crystal  space group  functional  remark  result
Mg$_{6}$HgS$_{6}$Se  R3m  PET-OMat-S (machine-learned potential)  -  Voigt–Reuss–Hill shear modulus 18.11 GPa; isotropic Young's modulus in the Voigt–Reuss–Hill (VRH) scheme 48.69 GPa; elastic stiffness constant C$_{11}$ 81.29 GPa; elastic stiffness constant C$_{12}$ 39.96 GPa; elastic stiffness constant C$_{13}$ 35.13 GPa; elastic stiffness constant C$_{33}$ 86.62 GPa
ordered Mg$_{0.8}$Zn$_{0.2}$Se  I4/m  WC  -  Voigt–Reuss–Hill shear modulus 44.29 GPa; isotropic Young's modulus in the Voigt–Reuss–Hill (VRH) scheme 108.9 GPa; elastic stiffness constant C$_{11}$ 128.4 GPa; elastic stiffness constant C$_{12}$ 37.53 GPa; elastic stiffness constant C$_{13}$ 34.00 GPa
K$_{4}$InBr$_{5}$  I4/m  PET-MAD-S 1.6+D3(BJ) (machine-learned potential)  -  Voigt–Reuss–Hill shear modulus 8.34 GPa; isotropic Young's modulus in the Voigt–Reuss–Hill (VRH) scheme 21.57 GPa; elastic stiffness constant C$_{11}$ 37.12 GPa; elastic stiffness constant C$_{12}$ 9.92 GPa; elastic stiffness constant C$_{13}$ 5.06 GPa; elastic stiffness constant C$_{33}$ 42.38 GPa
ordered GaP$_{0.8}$Sb$_{0.2}$  I$\bar{4}$m2  PET-OMAD-S (machine-learned potential)  -  Voigt–Reuss–Hill shear modulus 38.67 GPa; isotropic Young's modulus in the Voigt–Reuss–Hill (VRH) scheme 98.22 GPa; elastic stiffness constant C$_{11}$ 127.1 GPa; elastic stiffness constant C$_{12}$ 33.34 GPa; elastic stiffness constant C$_{13}$ 52.87 GPa; elastic stiffness constant C$_{33}$ 108.0 GPa
ordered Ta$_{0.5}$Nb$_{1.5}$Rh$_{2}$In  Amm2  PET-OMat-S (machine-learned potential)  -  Voigt–Reuss–Hill shear modulus 33.31 GPa; isotropic Young's modulus in the Voigt–Reuss–Hill (VRH) scheme 92.69 GPa; maximum phonon frequency at Γ (simulation cell) 234.2 1/cm; ΔE$_{mix}$ vs. I4/mmm Ta$_{2}$Rh$_{2}$In and I4/mmm Nb$_{2}$Rh$_{2}$In -1.013 meV atom⁻¹; Poisson's ratio from the Hill-averaged bulk and shear moduli 0.391; longitudinal sound speed in the polycrystalline material 4.192 km/s
Mo$_{3}$Rh$_{2}$Pt  P$\bar{6}$m2  MACE-MPA-0 (machine-learned potential)  -  Voigt–Reuss–Hill shear modulus 105.7 GPa; isotropic Young's modulus in the Voigt–Reuss–Hill (VRH) scheme 279.8 GPa; elastic stiffness constant C$_{11}$ 400.9 GPa; elastic stiffness constant C$_{12}$ 221.5 GPa; elastic stiffness constant C$_{13}$ 167.8 GPa; elastic stiffness constant C$_{33}$ 471.2 GPa
Ca$_{2}$AlF$_{8}$  C2/m  SevenNet-0 (machine-learned potential)  -  Voigt–Reuss–Hill shear modulus 12.66 GPa; isotropic Young's modulus in the Voigt–Reuss–Hill (VRH) scheme 35.62 GPa; Poisson's ratio from the Hill-averaged bulk and shear moduli 0.407; longitudinal sound speed in the polycrystalline material 5.223 km/s; isotropic aggregate V$_{S}$ 2.067 km/s; elastic Debye temperature θ$_{D}$ 295.0 K
Ta$_{2}$Ni$_{4}$Al$_{5}$Ge  I4/mmm  SevenNet-0 (machine-learned potential)  -  Voigt–Reuss–Hill shear modulus 30.72 GPa; isotropic Young's modulus in the Voigt–Reuss–Hill (VRH) scheme 87.51 GPa; maximum phonon frequency at Γ (simulation cell) 356.1 1/cm; Poisson's ratio from the Hill-averaged bulk and shear moduli 0.424; longitudinal sound speed in the polycrystalline material 5.382 km/s; isotropic aggregate V$_{S}$ 1.952 km/s
PbCdSeTe  R3m  PET-OMAD-S (machine-learned potential)  -  Voigt–Reuss–Hill shear modulus 21.22 GPa; isotropic Young's modulus in the Voigt–Reuss–Hill (VRH) scheme 55.76 GPa; elastic stiffness constant C$_{11}$ 75.65 GPa; elastic stiffness constant C$_{12}$ 35.17 GPa; elastic stiffness constant C$_{13}$ 38.40 GPa; elastic stiffness constant C$_{33}$ 74.73 GPa
Pd$_{3}$NiSi$_{2}$  P$\bar{4}$m2  PET-OMat-S (machine-learned potential)  -  Voigt–Reuss–Hill shear modulus 37.89 GPa; isotropic Young's modulus in the Voigt–Reuss–Hill (VRH) scheme 105.2 GPa; elastic stiffness constant C$_{11}$ 212.4 GPa; elastic stiffness constant C$_{12}$ 123.6 GPa; elastic stiffness constant C$_{13}$ 135.0 GPa; elastic stiffness constant C$_{33}$ 203.4 GPa
TiSi$_{5}$C$_{6}$  P3m1  PBEsol  -  Voigt–Reuss–Hill shear modulus 108.0 GPa; isotropic Young's modulus in the Voigt–Reuss–Hill (VRH) scheme 276.4 GPa; elastic stiffness constant C$_{11}$ 435.8 GPa; elastic stiffness constant C$_{12}$ 112.3 GPa; elastic stiffness constant C$_{13}$ 83.90 GPa
Ti$_{3}$Al$_{2}$  R$\bar{3}$m  PET-OMat-S (machine-learned potential)  -  Voigt–Reuss–Hill shear modulus 44.02 GPa; isotropic Young's modulus in the Voigt–Reuss–Hill (VRH) scheme 116.7 GPa; elastic stiffness constant C$_{11}$ 200.5 GPa; elastic stiffness constant C$_{12}$ 85.26 GPa; elastic stiffness constant C$_{13}$ 55.36 GPa; elastic stiffness constant C$_{33}$ 210.7 GPa
Ti2Al3  Fdd2  PET-OMAD-S (machine-learned potential)  -  Voigt–Reuss–Hill shear modulus 70.28 GPa; isotropic Young's modulus in the Voigt–Reuss–Hill (VRH) scheme 172.2 GPa; Poisson's ratio from the Hill-averaged bulk and shear moduli 0.225; longitudinal sound speed in the polycrystalline material 7.327 km/s; isotropic aggregate V$_{S}$ 4.363 km/s; elastic Debye temperature θ$_{D}$ 571.9 K
In$_{4}$Al$_{3}$As$_{2}$Bi$_{5}$  R3m  PET-OMat-S (machine-learned potential)  -  Voigt–Reuss–Hill shear modulus 17.36 GPa; isotropic Young's modulus in the Voigt–Reuss–Hill (VRH) scheme 45.00 GPa; elastic stiffness constant C$_{11}$ 61.31 GPa; elastic stiffness constant C$_{12}$ 26.10 GPa; elastic stiffness constant C$_{13}$ 20.88 GPa; elastic stiffness constant C$_{33}$ 73.44 GPa
ScZr$_{3}$Sn$_{2}$  P$\bar{4}$m2  MACE-MPA-0 (machine-learned potential)  -  Voigt–Reuss–Hill shear modulus 33.06 GPa; isotropic Young's modulus in the Voigt–Reuss–Hill (VRH) scheme 87.72 GPa; elastic stiffness constant C$_{11}$ 100.9 GPa; elastic stiffness constant C$_{12}$ 82.83 GPa; elastic stiffness constant C$_{13}$ 61.69 GPa; elastic stiffness constant C$_{33}$ 146.8 GPa
YScV2O8  I-4  PBEsol  -  Voigt–Reuss–Hill shear modulus 55.39 GPa; isotropic Young's modulus in the Voigt–Reuss–Hill (VRH) scheme 149.1 GPa; maximum phonon frequency at Γ (simulation cell) 823.7 1/cm; ΔE$_{mix}$ vs. I41/a ScVO$_{4}$ and I41/a YVO$_{4}$ 11.07 meV atom⁻¹; Poisson's ratio from the Hill-averaged bulk and shear moduli 0.346; longitudinal sound speed in the polycrystalline material 7.162 km/s
CsNa$_{2}$SbSeS$_{3}$  Cm  PET-OMat-S (machine-learned potential)  -  Voigt–Reuss–Hill shear modulus 8.65 GPa; isotropic Young's modulus in the Voigt–Reuss–Hill (VRH) scheme 22.18 GPa; maximum phonon frequency at Γ (simulation cell) 357.0 1/cm; ΔE$_{mix}$ vs. I$\bar{4}$2m CsNa$_{2}$SbSe$_{4}$ and I$\bar{4}$2m CsNa$_{2}$SbS$_{4}$ 1.178 meV atom⁻¹; Poisson's ratio from the Hill-averaged bulk and shear moduli 0.282; longitudinal sound speed in the polycrystalline material 3.041 km/s
NiAuAgIn$_{2}$  P3m1  MACE-MPA-0 (machine-learned potential)  -  Voigt–Reuss–Hill shear modulus 20.34 GPa; isotropic Young's modulus in the Voigt–Reuss–Hill (VRH) scheme 56.03 GPa; elastic stiffness constant C$_{11}$ 105.1 GPa; elastic stiffness constant C$_{12}$ 71.95 GPa; elastic stiffness constant C$_{13}$ 49.30 GPa; elastic stiffness constant C$_{33}$ 132.9 GPa
Nb3AlCN  P-3m1  PET-OMAD-S (machine-learned potential)  -  Voigt–Reuss–Hill shear modulus 105.5 GPa; isotropic Young's modulus in the Voigt–Reuss–Hill (VRH) scheme 267.7 GPa; elastic stiffness constant C$_{11}$ 301.6 GPa; elastic stiffness constant C$_{12}$ 114.8 GPa; elastic stiffness constant C$_{13}$ 148.6 GPa; elastic stiffness constant C$_{33}$ 317.2 GPa
ordered Ga$_{0.2}$Al$_{0.8}$Sb  I$\bar{4}$m2  MACE-MPA-0 (machine-learned potential)  -  Voigt–Reuss–Hill shear modulus 25.35 GPa; isotropic Young's modulus in the Voigt–Reuss–Hill (VRH) scheme 65.56 GPa; elastic stiffness constant C$_{11}$ 92.40 GPa; elastic stiffness constant C$_{12}$ 24.80 GPa; elastic stiffness constant C$_{13}$ 41.56 GPa; elastic stiffness constant C$_{33}$ 74.81 GPa
Sr$_{2}$SnS$_{3}$  C2/c  PBEsol  -  Voigt–Reuss–Hill shear modulus 28.59 GPa; isotropic Young's modulus in the Voigt–Reuss–Hill (VRH) scheme 72.33 GPa; Poisson's ratio from the Hill-averaged bulk and shear moduli 0.265; longitudinal sound speed in the polycrystalline material 4.637 km/s; isotropic aggregate V$_{S}$ 2.622 km/s; elastic Debye temperature θ$_{D}$ 293.2 K
SrCdO2  R-3m  PBEsol  -  Voigt–Reuss–Hill shear modulus 40.55 GPa; isotropic Young's modulus in the Voigt–Reuss–Hill (VRH) scheme 108.8 GPa; elastic stiffness constant C$_{11}$ 179.6 GPa; elastic stiffness constant C$_{12}$ 96.49 GPa; elastic stiffness constant C$_{13}$ 77.59 GPa
BaZrSb2O8  P-3m1  PBEsol  -  Voigt–Reuss–Hill shear modulus 22.64 GPa; isotropic Young's modulus in the Voigt–Reuss–Hill (VRH) scheme 60.26 GPa; elastic stiffness constant C$_{11}$ 111.9 GPa; elastic stiffness constant C$_{12}$ 70.78 GPa; elastic stiffness constant C$_{13}$ 25.18 GPa
Ga2PN  Cm  PBEsol  -  Voigt–Reuss–Hill shear modulus 63.49 GPa; isotropic Young's modulus in the Voigt–Reuss–Hill (VRH) scheme 160.8 GPa; maximum phonon frequency at Γ (simulation cell) 560.8 1/cm; ΔE$_{mix}$ vs. P63mc GaN and P63mc GaP 235.2 meV atom⁻¹; Poisson's ratio from the Hill-averaged bulk and shear moduli 0.267; empirically predicted hardness H$_{V}$ 9.586 GPa
CoAgGaSe$_{2}$S  P1  PET-OMat-S (machine-learned potential)  not the ground state  Voigt–Reuss–Hill shear modulus 19.39 GPa; isotropic Young's modulus in the Voigt–Reuss–Hill (VRH) scheme 52.47 GPa; Poisson's ratio from the Hill-averaged bulk and shear moduli 0.353; longitudinal sound speed in the polycrystalline material 4.080 km/s; isotropic aggregate V$_{S}$ 1.944 km/s; elastic Debye temperature θ$_{D}$ 228.9 K
ordered Zr$_{3}$Sn$_{0.5}$Si$_{0.5}$  Pm$\bar{3}$  SevenNet-l3i5 (machine-learned potential)  -  Voigt–Reuss–Hill shear modulus 42.91 GPa; isotropic Young's modulus in the Voigt–Reuss–Hill (VRH) scheme 115.8 GPa; maximum phonon frequency at Γ (simulation cell) 245.3 1/cm; ΔE$_{mix}$ vs. Pm$\bar{3}$n Zr$_{3}$Si and Pm$\bar{3}$n Zr$_{3}$Sn 5.246 meV atom⁻¹; Poisson's ratio from the Hill-averaged bulk and shear moduli 0.349; longitudinal sound speed in the polycrystalline material 5.185 km/s
Ni$_{2}$PdSn  P4/mmm  PET-OMat-S (machine-learned potential)  -  Voigt–Reuss–Hill shear modulus 63.40 GPa; isotropic Young's modulus in the Voigt–Reuss–Hill (VRH) scheme 167.8 GPa; maximum phonon frequency at Γ (simulation cell) 244.4 1/cm; Poisson's ratio from the Hill-averaged bulk and shear moduli 0.323; longitudinal sound speed in the polycrystalline material 4.916 km/s; isotropic aggregate V$_{S}$ 2.513 km/s
Ti2TaB6  P6/mmm  MACE-MPA-0 (machine-learned potential)  -  Voigt–Reuss–Hill shear modulus 253.9 GPa; isotropic Young's modulus in the Voigt–Reuss–Hill (VRH) scheme 583.1 GPa; elastic stiffness constant C$_{11}$ 701.1 GPa; elastic stiffness constant C$_{12}$ 100.9 GPa; elastic stiffness constant C$_{13}$ 158.8 GPa; elastic stiffness constant C$_{33}$ 348.9 GPa
NbNiB  P$\bar{6}$2m  PBEsol  -  Voigt–Reuss–Hill shear modulus 138.6 GPa; isotropic Young's modulus in the Voigt–Reuss–Hill (VRH) scheme 355.6 GPa; elastic stiffness constant C$_{11}$ 424.7 GPa; elastic stiffness constant C$_{12}$ 182.3 GPa; elastic stiffness constant C$_{13}$ 206.5 GPa; elastic stiffness constant C$_{33}$ 414.9 GPa
Cd$_{3}$In$_{2}$O$_{6}$  R3m  PBEsol  -  Voigt–Reuss–Hill shear modulus 24.83 GPa; isotropic Young's modulus in the Voigt–Reuss–Hill (VRH) scheme 69.91 GPa; elastic stiffness constant C$_{11}$ 166.7 GPa; elastic stiffness constant C$_{12}$ 125.0 GPa; elastic stiffness constant C$_{13}$ 92.83 GPa; elastic stiffness constant C$_{33}$ 182.6 GPa
Zr$_{3}$Ti$_{3}$Sn$_{2}$P  P$\bar{6}$2m  PET-OMat-S (machine-learned potential)  -  Voigt–Reuss–Hill shear modulus 68.68 GPa; isotropic Young's modulus in the Voigt–Reuss–Hill (VRH) scheme 172.4 GPa; elastic stiffness constant C$_{11}$ 203.9 GPa; elastic stiffness constant C$_{12}$ 72.44 GPa; elastic stiffness constant C$_{13}$ 85.63 GPa; elastic stiffness constant C$_{33}$ 164.8 GPa
K$_{3}$VS$_{2}$Se$_{2}$  Cmm2  PBEsol  -  Voigt–Reuss–Hill shear modulus 2.76 GPa; isotropic Young's modulus in the Voigt–Reuss–Hill (VRH) scheme 7.37 GPa; Poisson's ratio from the Hill-averaged bulk and shear moduli 0.335; longitudinal sound speed in the polycrystalline material 2.798 km/s; isotropic aggregate V$_{S}$ 1.395 km/s